Pt₂Cu₂Al (space group No. 139) (lattice fixed to that of Co₂Cu₂Al) was studied in WC, where its DOS within ~0.2 eV of EF equals 0.243 states/eV per atom.

Co₂NiSi₆ (space group No. 164) (under an applied pressure of 12 GPa) was studied in r2SCAN, where its DOS within ~0.2 eV of EF equals 0.198 states/eV per atom.